Simulation summary

compound	space group	system	method	remark	result
corundum (aluminum oxide)	-	interstitial vanadium diffusion, path: the lowest for long-range travel along one line, charge +2	PBEsol	not checked against measurements	barrier height for migration 3.38 eV; migration volume (positive if pressure raises the barrier) 6.9 Å³
3C-silicon carbide	No. 216	Sn–vacancy pair moving on the Si sublattice, path: the lowest for long-range travel, charge +1	DD-r2SCAN	not checked against measurements	barrier height for migration 7.56 eV; migration volume (positive if pressure raises the barrier) 13.0 Å³; minimum ∂Em/∂ε_biax over orientations, (001) plane, tensile strain positive -472 meV/%; rate of change of the diffusion barrier with equibiaxial tensile strain in the (001) plane, highest value over orientations 17 meV/%; min. dE_m/dε over orientations (uniaxial stress ∥ [110], tensile ε > 0) -262 meV/%; (∂Em/∂ε)_max over orientations, uniaxial stress along [110], tension positive 15 meV/%
VN (vanadium mononitride)	No. 187	Si diffusion by exchange with a vacancy, replacing vanadium, with a vanadium-site vacancy as its partner	PBEsol on r2SCAN geometries	not checked against measurements; a structure wasn't relaxed in its final electronic state; activation energies built on it missed their lab check	barrier to migration parallel to the (001) plane 2.78 eV; upper-bound activation energy for migration in three dimensions 3.25 eV; highest saddle-point energy for solute jumps, relative to the most stable solute–vacancy pair 0.84 eV
HfSiO4	I41/amd	Fe migration by the interstitial mechanism, path: the lowest for long-range travel along one line, charge 0	r²SCAN	not checked against measurements	barrier height for migration 0.43 eV; migration volume (positive if pressure raises the barrier) 1.4 Å³